crystal, symmetry, system, functional, remark, result
potassium iodide (KI), Immm, "tellurium replacing iodine (Te_I), (110)-oriented, in-plane biaxial strain of -2.25%, 1 of 16 sites doped", DFT-PBEsol, -, energy of substitution 2.88 eV
rubidium tantalum oxide (Rb₃TaO₈), I4̄2m, "neutral rubidium vacancy (V_Rb) (12-fold site), supercell size: 24 atoms, reference: pure elements", DFT-PBE, doubtful: it includes the strain energy of another functional's geometry, formation energy 3.70 eV
BiTeI, -, "Si substituting for Bi in a sheet, under +0.75% of biaxial strain in its plane, 14.3% Si", DFT-HSE06, doubtful, conduction band minimum below the vacuum level 4.79 eV
SnSi₂Ge₃, Cmc2₁, -, DFT-r2SCAN, -, shear modulus (VRH average) 53.25 GPa; polycrystalline Young's modulus (Hill) 128.7 GPa; maximum phonon frequency at Γ (simulation cell) 407.1 cm⁻¹; SiGe–SnGe mixing energy (P63mc endmembers as reference) 10.54 meV per atom; Voigt-Reuss-Hill Poisson ratio ν_VRH 0.208; Vickers hardness HV from an empirical formula 8.040 GPa
indium aluminum gallium nitride (InAl₃Ga₂N₆), Cm, -, optB86b-vdW, doubtful: it includes the strain energy of another functional's geometry, InGa₅N₆–InAl₅N₆ mixing energy (Cm endmembers as reference) -1.218 meV per atom
D022 NbAl3, I4/mmm, "(100) surface, 7.6 Å film", optB88-vdW, doubtful: it includes the strain energy of another functional's geometry, surface energy 2.08 J/m²
InYH₆O₆, P6̄, -, AM05, -, effective mass of electrons 0.38 m_e
WMo3N4, P-3m1, -, MACE-MPA-0 (machine-learned potential), -, shear modulus (VRH average) 217.4 GPa; polycrystalline Young's modulus (Hill) 559.8 GPa; elastic modulus C11 709.4 GPa; elastic modulus C12 315.8 GPa; elastic modulus C13 251.5 GPa; elastic modulus C33 900.6 GPa